First-principles data

When NaBe2(BO3)F2 [C2] is calculated with HSE06, the computed band gap is 7.97 eV.

When orthorhombic intermetallic WFe3 [Immm] is calculated with r2SCAN, the states at the Fermi level is 0.49 per eV per atom.

We ran r2SCAN+U on orthorhombic Gd4Mo4O11 (gadolinium molybdenum oxide) [Pbam] and found that its mean Bader basin volume (Gd) is 14.8 Å³, its mean Bader basin volume (Mo) is 12.9 Å³ and its mean Bader basin volume (O) is 13.4 Å³.

We ran r2SCAN on hexagonal CaPt3B (calcium platinum boride) [P-6m2] and found that its mean Bader basin volume (Ca) is 11.9 Å³, its mean Bader basin volume (Pt) is 19.8 Å³ and its mean Bader basin volume (B) is 6.2 Å³.

We ran r2SCAN on monoclinic intermetallic GaAlSn [P21/m] and found that its electrons per atom (filled shells, Ga 4s) is 1.2, its band centre from the Fermi level (filled shells, Ga 4s) is -5.65 eV, its electrons per atom (filled shells, Ga 4p) is 2.0, its band centre from the Fermi level (filled shells, Ga 4p) is -4.37 eV, its electrons per atom (filled shells, Al 3p) is 1.9 and its band centre from the Fermi level (filled shells, Al 3p) is -4.20 eV.

We ran r2SCAN+rVV10 on monoclinic C16H14CdN2O6 [C2/c] and found that its volume is 9.4 Å³/atom.

When monoclinic intermetallic Ti5NiSn2 [Pm] is calculated with r2SCAN, the electrons per atom (filled shells, Sn 5p) is 3.3 and the band centre from the Fermi level (filled shells, Sn 5p) is -3.19 eV.

When trigonal CmH2Cl [P-3m1] is calculated with r2SCAN+rVV10, the electrons per atom (filled shells, Cm 6d) is 1.9, the electrons per atom (filled shells, Cm 5f) is 7.1, the band centre from the valence band top (filled shells, Cm 5f) is -2.74 eV, the electrons per atom (filled shells, H 1s) is 1.1, the band centre from the valence band top (filled shells, H 1s) is -3.52 eV and the electrons per atom (filled shells, Cl 3p) is 5.3.

When Ca2PtIrO6 [C2/m] is calculated with r2SCAN, the energy above hull is 5 meV/atom, the cohesive energy is 5.25 eV/atom, the density is 8.23 g/cm³, the formation energy with spin-orbit coupling is -1.867 eV/atom and the cohesive energy with spin-orbit coupling is 5.14 eV/atom.

We ran r2SCAN on orthorhombic intermetallic LaMg3Pt2 [Immm] and found that its mean Bader basin volume (La) is 22.6 Å³, its mean Bader basin volume (Mg) is 7.9 Å³ and its mean Bader basin volume (Pt) is 41.7 Å³.

We ran r2SCAN on KYbP2O7 [P21/c] and found that its mean Bader charge (K) is 0.91 e, its mean Bader charge (Yb) is 2.29 e, its mean Bader charge (P) is 3.88 e and its mean Bader charge (O) is -1.57 e.

We ran r2SCAN on Li3Ca2TaO6 [C2/m] and found that its nearest neighbours (Ta–O) is 2.00 Å, its nearest neighbours (Li–O) is 2.02 Å and its nearest neighbours (Ca–O) is 2.31 Å.

When monoclinic Ba2AcUO6 (barium actinium uranium oxide) [P21/c] is calculated with r2SCAN+U, the electron density of states mass is 1.8 m_e, the effective density of conduction states at 300 K is 6.1e+19 per cm³, the distance to the next conduction band of its spin is 0.00 eV, the distance to the conduction bottom of the other spin is 0.21 eV, the hole density of states mass is 28 m_e and the effective density of valence states at 300 K is 3.8e+21 per cm³.

We ran r2SCAN on ScRuSi [Pnma] and found that its interband ε2 (3 eV) is 15 and its interband ε2 (5 eV) is 10.

When tetragonal intermetallic Sc3MgGa2 [P4/mmm] is calculated with r2SCAN, the unscreened plasma energy of free electrons is 2.80 eV, the least unscreened plasma energy over polarisations is 2.36 eV, the lowest plasmon is 13.74 eV, the plasmonic quality −ε1/ε2 at 633 nm is 0.23, the sunlight absorbed by an opaque piece is 42 % and the daylight through a 10 nm film is 22 %.

We ran r2SCAN on tetragonal Ca4GaP (calcium gallium phosphide) [P4/mmm] and found that its permittivity at 633 nm (ε1) is 4.1 and its permittivity at 633 nm (ε2) is 6.4.